Computed values

In2Al2PSb2As in No. 25 / DFT-PBEsol / longitudinal sound speed in the polycrystalline material: 4.480 km/s / polycrystalline transverse sound velocity: 2.451 km/s / Debye temperature from elastic constants: 268.8 K
La2Sc3P4As in No. 44 / DFT-PBEsol / longitudinal sound speed in the polycrystalline material: 5.584 km/s / polycrystalline transverse sound velocity: 3.083 km/s / Debye temperature from elastic constants: 365.2 K
Mo2PtB2 in Immm / DFT-PBEsol / longitudinal sound speed in the polycrystalline material: 6.281 km/s / polycrystalline transverse sound velocity: 3.196 km/s / Debye temperature from elastic constants: 475.2 K
Zr3SnH in Pm-3m / MACE-MPA-0 (machine-learned potential) (remark: doubtful: the cell is unstable against strain in DFT) / longitudinal sound speed in the polycrystalline material: 5.101 km/s / polycrystalline transverse sound velocity: 2.423 km/s / Debye temperature from elastic constants: 310.5 K
Sr2Sc in I4/mmm / DFT-PBEsol / longitudinal sound speed in the polycrystalline material: 3.254 km/s / polycrystalline transverse sound velocity: 1.857 km/s / Debye temperature from elastic constants: 180.7 K
MgZrIrAl in No. 216 / PET-OMAD-S (machine-learned potential) / longitudinal sound speed in the polycrystalline material: 4.893 km/s / polycrystalline transverse sound velocity: 2.369 km/s / Debye temperature from elastic constants: 311.7 K
MgZrPdAg in No. 216 / PET-OMAD-S (machine-learned potential) / longitudinal sound speed in the polycrystalline material: 4.495 km/s / polycrystalline transverse sound velocity: 2.101 km/s / Debye temperature from elastic constants: 270.4 K
InAl3Ga3P4Sb3 in No. 8 / DFT-PBEsol / longitudinal sound speed in the polycrystalline material: 5.095 km/s / polycrystalline transverse sound velocity: 2.885 km/s / Debye temperature from elastic constants: 330.1 K